Computed values

[rev-vdW-DF2] ZrSe2O6 in P-3m1, no. 164 (remark: doubtful): hole conductivity effective mass (directional harmonic mean) = 1.903 mₑ